Calculations on trigonal InMoO4(10-12) in P-3m1 (terminated by O over O, from the bulk band edges) with r2SCAN+U yield an E_vac − E_VBM of 7.01 eV.

With DFT-HSE06, we obtain for the (100) face of iridarsenite (iridium diarsenide) (terminated by As over Ir, from the bulk band edges) a conduction band minimum below the vacuum level of 4.14 eV.

With DFT-r2SCAN, we obtain for B on N's site next to C on N's site in h-BN in P63/mmc a (+/0) thermodynamic transition level above the valence band edge of 1.35 eV, a (0/−) thermodynamic transition level above the valence band edge of 2.57 eV and a (−/2−) thermodynamic transition level above the valence band edge of 4.08 eV.

With DFT-r2SCAN, we obtain for tetragonal tantalum orthoborate(101) in I41/amd (terminated by BO over O, from the bulk band edges) an E_vac − E_VBM of 7.36 eV.